| Formula | Symmetry | Theory | Remark | Result |
|---|---|---|---|---|
| Al2Sn2S5 | Pna21 | DFT (r2SCAN) | - | barrier height for polarisation switching, upper bound 142 meV per atom; upper bound on the polar well depth 44.9 meV per atom; upper bound on the ideal switching field 216 MV/cm; E_nonpolar − E_polar 142 meV per atom |
| tetragonal MgBiO2F | P4mm | DFT (r2SCAN) | - | barrier height for polarisation switching, upper bound 321 meV per atom; upper bound on the ideal switching field 52.2 MV/cm; E_nonpolar − E_polar 321 meV per atom |
| rhombohedral In2Zn2O5 | R3m | DFT (r2SCAN) | - | barrier height for polarisation switching, upper bound 126 meV per atom; upper bound on the polar well depth 112 meV per atom; upper bound on the ideal switching field 4884 MV/cm; E_nonpolar − E_polar 112 meV per atom |
| orthorhombic SrGeS2 | Pmc2_1 | DFT (r2SCAN) | - | barrier height for polarisation switching, upper bound 87.0 meV per atom; upper bound on the polar well depth 87.0 meV per atom; upper bound on the ideal switching field 20.7 MV/cm; E_nonpolar − E_polar 87.0 meV per atom |
| monoclinic ordered Ga0.75Al0.25N | Cm | DFT (r2SCAN) | - | barrier height for polarisation switching, upper bound 497 meV per atom; upper bound on the ideal switching field 192 MV/cm; E_nonpolar − E_polar 416 meV per atom |
| orthorhombic TaBiCa2O6 | Cmc2_1 | DFT (r2SCAN) | - | barrier height for polarisation switching, upper bound 293 meV per atom; upper bound on the polar well depth 190 meV per atom; upper bound on the ideal switching field 139 MV/cm; E_nonpolar − E_polar 293 meV per atom |
| orthorhombic GaLa3O6 | Cmc2_1 | DFT (r2SCAN) | - | barrier height for polarisation switching, upper bound 231 meV per atom; upper bound on the polar well depth 231 meV per atom; upper bound on the ideal switching field 188 MV/cm; E_nonpolar − E_polar 231 meV per atom |
| orthorhombic AlGaO3 | Pna2_1 | DFT (r2SCAN) | - | barrier height for polarisation switching, upper bound 145 meV per atom; upper bound on the polar well depth 137 meV per atom; upper bound on the ideal switching field 157 MV/cm; E_nonpolar − E_polar 145 meV per atom |
| Lu15YO24 | C2 | DFT (r2SCAN) | - | barrier height for polarisation switching, upper bound 172 meV per atom; upper bound on the polar well depth 131 meV per atom; upper bound on the ideal switching field 114 MV/cm; E_nonpolar − E_polar 131 meV per atom |
| orthorhombic MnSbO4 | Pnc2 | r2SCAN+U | - | barrier height for polarisation switching, upper bound 224 meV per atom |
| orthorhombic dicopper trioxide | Fdd2 | DFT (r2SCAN) | - | barrier height for polarisation switching, upper bound 86.3 meV per atom; upper bound on the polar well depth 33.7 meV per atom; E_nonpolar − E_polar 33.7 meV per atom |
| monoclinic SiPN3 | Cc | DFT (r2SCAN) | - | barrier height for polarisation switching, upper bound 411 meV per atom; upper bound on the ideal switching field 102 MV/cm; E_nonpolar − E_polar 411 meV per atom |
| orthorhombic GaTb3O6 | Cmc2_1 | DFT (r2SCAN) | 4f levels left out | barrier height for polarisation switching, upper bound 226 meV per atom; upper bound on the polar well depth 226 meV per atom; upper bound on the ideal switching field 191 MV/cm; E_nonpolar − E_polar 226 meV per atom |